Crystal; Space group; System; Theory; Remark; Work function [eV]
Ag6 Ca1 Sr2; -; (10-10) film, t_film ≈ 7 Å, surface ∥ parent {11-20}_hex, Au replacing the outermost Ag; DFT-HSE06; doubtful: the k-mesh, or the interpolation on it, may be too coarse; 3.33
Co8 Fe1; #139; (100) surface plane, film thickness 3.7 Å; DFT-HSE06; doubtful: the run may have ended in a false, metastable or unconverged electronic or spin state; 4.09
Cu1 O2 Sr1; #63; (100) surface plane, film thickness 8.9 Å; r²SCAN+D3(BJ)-ATM; -; 2.83
Al1 Pd2; #139; (100) surface plane, film thickness 13.2 Å; DFT-r2SCAN; -; 4.31
Co5 Fe1; #164; (10-10) surface plane, film thickness 10.2 Å; DFT-PBEsol; doubtful: the cells may differ in a second way, such as a distortion that only some of them made, so their differences needn't come from the stated change; 4.78
In1 N1 Ti3; #12; (100) surface plane, film thickness 8.9 Å; DFT-r2SCAN; -; 3.92
Al5 Ni1 Pd1 Sr1; #44; (100) surface plane, film thickness 10.1 Å; optPBE-vdW; -; 4.10
BaMg; -; (101) film, about 12 Å thick, with Sr for the outermost Ba; v2-sregTM; -; 2.80
Ge1 S4 Sc5; #87; (001) surface plane, film thickness 10.4 Å; r²SCAN+D3(BJ)-ATM; -; 3.07
Sc4S; R-3m; (10-11) surface, 5.8 Å film; DFT-HSE06; doubtful: the cells may differ in a second way, such as a distortion that only some of them made, so their differences needn't come from the stated change; 3.38
B1 In2 P3; #119; (100) surface plane, film thickness 5.6 Å; mTASK; -; 4.71
Au4 Pd3; #71; (010) surface plane, film thickness 9.8 Å; HSEsol; -; 5.24